With r2SCAN molecular dynamics, we obtain for the recoil ejection of Mo from the surface of initially bare Mo(110), then modified (added H: 4.8 per nm²) (kick along the outward normal to the Mo atom, which has 10 Mo-Mo and 2 Mo-H bonds to the surface and lies 1.10 Å below the highest atom, 0.84 nm² cell at 0 K, one trajectory after a recoil of 8.122 eV) a force pulling the Mo back (at 139.39 fs) of 0.84 eV/Å and a force pulling the Mo back (at 181.19 fs) of 0.39 eV/Å.